Calculated properties

| Crystal | System | Method | Remark | Result |
|---|---|---|---|---|
| oxygen interstitial close to the amorphous HfO2/amorphous In3GaZn2O8 interface | distance to interface 1 = 5.9 Å, in a-HfO2, local coordination 2 Hf + 1 O at q = +2, 3 Hf at q = -2 | DFT-HSE06 | one site in one model; a metastable level; the glass itself may hold the carrier; this method missed its lab check | (0/-1) charge transition level above the VBM of amorphous In3GaZn2O8 1.77 eV; depth of the (0/-1) defect level below the conduction band edge of amorphous In3GaZn2O8 0.50 eV; (0/-1) charge transition level above the VBM of amorphous HfO2 2.24 eV; depth of the (0/-1) defect level below the conduction band edge of amorphous HfO2 3.31 eV |
| a-Al2O3/a-In3GaZn2O8 interface with a nearby oxygen vacancy | distance to interface 1 = 0.1 Å, in a-In3GaZn2O8, nearest neighbors 1 × Al, 1 × Ga, 1 × In | DFT-r2SCAN | one site in one model; one charge is only metastable; the glass itself may hold the carrier; a lower structure may be missing; the same calculation in HSE06 missed its lab check | (+2/0) charge transition level above the VBM of amorphous In3GaZn2O8 2.14 eV |